First-principles data

1. monoclinic Sr2TeSeV4O16 [C2/m], +1.5% [100] uniaxial strain: HSE calculated VBM–CBM gap 2.48 eV
2. Nb3Mo3PbGe [R3]: optB86b-vdW heat of formation -0.02 eV atom⁻¹
3. orthorhombic PbZrO3 [Amm2], +1.5% [001] uniaxial strain: r²SCAN calculated VBM–CBM gap 3.13 eV
4. monoclinic La4InSbSe2 [P2/m]: r²SCAN lowest optical-branch frequency at the BZ center (negative for an imaginary mode) 62.24 cm^-1
5. rhombohedral InGa6As7 [R3m]: HSE calculated direct band gap 0.960 eV
6. orthorhombic MoNbS4 [Pmma]: rVV10 compression modulus 54 GPa
7. Ga7AsSb6 [I-4m2]: rev-vdW-DF2 (remark: doubtful: it includes the strain energy of another functional's geometry) heat of formation -0.13 eV atom⁻¹
8. Nb8Ti [I4/mmm]: HSE DOS near E_F (about ±0.2 eV) 1.191 states/eV per atom